Calculated properties

ZrHfZn2N4 (space group No. 10) by PET-MAD-S 1.6 (machine-learned potential) → compression modulus 197 GPa
MnFe3Pd3Ni (space group Pmm2), +2.4% biaxial strain in the (001) plane by r2SCAN → spin polarization around the Fermi energy -57.37 %, largest local spin magnetic moment μ_spin 3.928 μB, direction-averaged in-plane stress σip (positive for tension) 6.915 GPa
KRb2Ag3BiSb (space group R3m) by r2SCAN → conduction-band effective mass 0.33 m₀
PbCsBr3 (space group No. 38) by LDA → computed E_gap 1.52 eV
Pd2Ru3Sc6 (space group No. 71) by PBEsol → density of states N(E) averaged over approximately EF ± 0.4 eV 0.510 states/eV per atom, isotropic shear modulus μ (Hill approximation) 45.49 GPa, E_VRH 121.7 GPa, Poisson's ratio νH in the Hill approximation 0.338, aggregate compressional wave velocity VP 5.240 km/s, S-wave velocity of the polycrystalline material 2.595 km/s
W2ZnY2Pb2O12 (space group No. 148) by r2SCAN → conduction-band effective mass 1.85 m₀
Sr2Sn (space group Pnma) by WC (remark: doubtful: the gap is so narrow that the bands may be inverted) → harmonic average of the effective mass of holes over crystal directions 0.208 m₀
TiZrS4 (space group No. 82) by GLLB-SC → harmonic average of the effective mass of holes over crystal directions 2.077 m₀